DFT results

Sn2SbVO6 (#38) was studied in PBE, where its formation energy per atom equals -1.56 eV atom⁻¹.
NaBiTiSnO6 (#146) (-3% uniaxial deformation along [11-20], cell otherwise fixed) was studied in PET-OMat-S (machine-learned potential), where its strain energy per atom equals 9.114 meV/atom and its uniaxial stress (tension positive) equals -7.780 GPa.
MoPtSi (molybdenum platinum silicide) (#216) (same cell size and shape as MoNiSi) was studied in MACE-MPA-0 (machine-learned potential), where its longitudinal sound speed in the polycrystalline material equals 6.054 km/s, its transverse sound velocity v_t of the polycrystalline aggregate equals 1.807 km/s and its elastic-constant Debye temperature T_D equals 251.0 K.
Within PBEsol, ZrSe2 (I41/amd) is found to have a formation energy per atom of -1.20 eV atom⁻¹.
GeSi3O8 (#10) was studied in PBEsol, where its electron band mass equals 0.46 mₑ.
Within r2SCAN, Sc2InN3 (P-3m1) (-2% uniaxial strain along [0001]) is found to have a mean transverse normal strain of 0.397 %.
Within PBE, Ta2Nb4AsP5 (#8) is found to have a shortest P–neighbor distance in the first coordination shell of 2.534 angstrom and a maximum first-shell bond length around phosphorus of 2.569 angstrom.
Within PBEsol, Cs2Cd2Br3F3 (#166) is found to have an electron band mass of 0.22 mₑ.